{"formula": "Sr₃H₂(BH₄)₂F₂", "sg": "Cc", "xc": "DFT-r2SCAN", "density [g/cm³]": 2.96, "energy above competing phases [meV/atom]": 2, "cohesive energy [eV/atom]": 3.66}